Computed values

DFT (r2SCAN) run on tetragonal Ni₂SrAs₂ (No. 139) finished: Sr-projected mean phonon frequency = 110 cm-1, Ni-projected mean phonon frequency = 150 cm-1, As-projected mean phonon frequency = 158 cm-1
r2SCAN+rVV10 run on orthorhombic ZrLa₂Se₅ (No. 62) finished: La-projected mean phonon frequency = 106 cm-1, Zr-projected mean phonon frequency = 161 cm-1, Se-projected mean phonon frequency = 142 cm-1
DFT (r2SCAN) run on tetragonal Ta₂La₂BaN₆ (No. 139) finished: phonon band centre = 301 cm-1, T_D derived from the average phonon frequency = 577 K, maximum phonon gap width Δω_max = 75 cm-1, ZPVE = 55.9 meV atom⁻¹, specific isochoric heat capacity c_v at T = 298 K = 0.259 J/(g K)
DFT (r2SCAN) run on monoclinic YBa₂F₇ (No. 14) finished: Ba-projected mean phonon frequency = 107 cm-1, Y-projected mean phonon frequency = 203 cm-1, F-projected mean phonon frequency = 247 cm-1
DFT (r2SCAN) run on trigonal TiBiSbO₆ (No. 163) finished: Bi-projected mean phonon frequency = 83 cm-1, Ti-projected mean phonon frequency = 303 cm-1, Sb-projected mean phonon frequency = 229 cm-1, O-projected mean phonon frequency = 428 cm-1
r2SCAN+U run on triclinic V₂TaMgO₆ (No. 1) finished: Mg-projected mean phonon frequency = 318 cm-1, Ta-projected mean phonon frequency = 164 cm-1, V-projected mean phonon frequency = 278 cm-1, O-projected mean phonon frequency = 452 cm-1
DFT (r2SCAN) run on AgAlO2 (Pna21) finished: Ag-projected mean phonon frequency = 77 cm-1, Al-projected mean phonon frequency = 469 cm-1, O-projected mean phonon frequency = 462 cm-1
r2SCAN+U run on trigonal Pt₂CoO₆ (No. 162) finished: phonon band centre = 385 cm-1, T_D derived from the average phonon frequency = 738 K, maximum phonon gap width Δω_max = 102 cm-1, ZPVE = 71.5 meV atom⁻¹, specific isochoric heat capacity c_v at T = 298 K = 0.303 J/(g K)
DFT (r2SCAN) run on perovskite strontium tin oxide (No. 62) finished: Sr-projected mean phonon frequency = 136 cm-1, Sn-projected mean phonon frequency = 222 cm-1, O-projected mean phonon frequency = 400 cm-1
DFT (r2SCAN) run on cubic dicalcium nitride hydride (No. 227) finished: Ca-projected mean phonon frequency = 214 cm-1, N-projected mean phonon frequency = 385 cm-1, H-projected mean phonon frequency = 667 cm-1
DFT (r2SCAN) run on tetragonal OsNdSi₃ (No. 107) finished: Nd-projected mean phonon frequency = 111 cm-1, Os-projected mean phonon frequency = 151 cm-1, Si-projected mean phonon frequency = 273 cm-1
DFT (r2SCAN) run on cubic IrBiTe (No. 198) finished: Bi-projected mean phonon frequency = 114 cm-1, Ir-projected mean phonon frequency = 131 cm-1, Te-projected mean phonon frequency = 151 cm-1
r2SCAN+rVV10 run on CdSiSb2 (I-42d) finished: Cd-projected mean phonon frequency = 99 cm-1, Si-projected mean phonon frequency = 302 cm-1, Sb-projected mean phonon frequency = 122 cm-1
r2SCAN+rVV10 run on rhombohedral PtK₄As₂ (No. 166) finished: phonon band centre = 106 cm-1, T_D derived from the average phonon frequency = 203 K, maximum phonon gap width Δω_max = 93 cm-1, ZPVE = 19.6 meV atom⁻¹, specific isochoric heat capacity c_v at T = 298 K = 0.339 J/(g K)
r2SCAN+rVV10 run on 2H-MoSe2 (P63/mmc) finished: Mo-projected mean phonon frequency = 233 cm-1, Se-projected mean phonon frequency = 189 cm-1
r2SCAN+U run on monoclinic lithium iron orthosilicate (No. 14) finished: Li-projected mean phonon frequency = 434 cm-1, Fe-projected mean phonon frequency = 197 cm-1, Si-projected mean phonon frequency = 580 cm-1, O-projected mean phonon frequency = 486 cm-1